compound & space group & system & theory & remark & solution energy E_sol of the solute [eV] & dopant solution energy at the solubility limit [eV] & volume change per dopant atom [Å^3] & Eb (solute–vacancy) [eV] \\
\hline
CrNi15Si24 & P3m1 & dilute Cr solute & r2SCAN & - & 0.99 & 1.59 & 6.6 & -0.01 \\
VPd15B8 & Cm & dilute V solute & r2SCAN & - & 0.56 & 2.33 & 0.7 & 0.22 \\
monoclinic Ti16AlSi31 & C2 & dilute Al solute & r2SCAN & - & 0.38 & 0.71 & 3.6 & 0.38 \\
FeHf15N8 & Imm2 & dilute Fe solute & r2SCAN & with the Fe on N & 2.05 & 2.37 & 13.1 & -0.36 \\